hexagonal strontium calcium tin silicide (Sr6Ca6SnSi5) (P-6) by GGA-PBEsol -> energy of mixing from SrCaSn and SrCaSi in the P-62m structure 4.991 meV/atom